At the GGA-PBEsol level, Ca2ZnNi2 (Immm) (+0.8% biaxial strain in the (100) plane) shows a lowest optical phonon frequency at Γ (imaginary shown as negative) of 120.8 1/cm.

At the HSE level, Ag1 Au1 In2 O4 (P-6m2) (pressurized to 4 GPa) shows a lowest optical phonon frequency at Γ (imaginary shown as negative) of 28.58 1/cm.

According to HSEsol, N1 Zr2 (P-3m1) has a lowest optical phonon frequency at Γ (imaginary shown as negative) of 162.6 1/cm.

According to LDA, Cr3Si-type Ti3Pt has a lowest optical phonon frequency at Γ (imaginary shown as negative) of 119.7 1/cm.

At the PBEsol+SOC level, Mg1 Sr2 Zn1 (P4/mmm) shows a lowest optical phonon frequency at Γ (imaginary shown as negative) of 79.42 1/cm.

At the LDA level, HgCd3Te4 (Amm2) shows a lowest optical phonon frequency at Γ (imaginary shown as negative) of 21.45 1/cm.

According to PET-MAD-S 1.6 (machine-learned potential), Br2 Cl4 Cs2 Sn1 (I4/mmm) has a lowest optical phonon frequency at Γ (imaginary shown as negative) of 37.26 1/cm.

At the GGA-PBEsol level, Al2 La1 Si1 Zn1 (I4mm) shows a lowest optical phonon frequency at Γ (imaginary shown as negative) of 115.6 1/cm, a phonon-limited basal-plane resistivity at 300 K of 24.37 μΩ·cm, a phonon contribution to the c-axis resistivity at 300 K of 15.53 μΩ·cm, an electron-phonon interaction constant lambda of 0.456 and an electronic mean free path at T = 300 K of 6.653 nm.

At the SevenNet-0+D3(BJ) (machine-learned potential) level, In2 N1 P1 (P3m1) ((0001) biaxial strain, ε∥ = +1.5%, ε⊥ = 0) shows a lowest optical phonon frequency at Γ (imaginary shown as negative) of 28.19 1/cm.

At the PET-OMAD-S (machine-learned potential) level, Cd4 S1 Se3 (Pmn21) (pressurized to 6 GPa) shows a lowest optical phonon frequency at Γ (imaginary shown as negative) of 10.51 1/cm.

According to GGA-PBEsol, HIrS2 (P3m1) has a lowest optical phonon frequency at Γ (imaginary shown as negative) of 307.5 1/cm, an average high-frequency dielectric constant of 10.35 and an orientationally averaged refractive index in the long-wavelength limit of 3.217.

According to Stillinger-Weber (force field), Cd4 S3 Te1 (P-4m2) has a lowest optical phonon frequency at Γ (imaginary shown as negative) of 66.68 1/cm.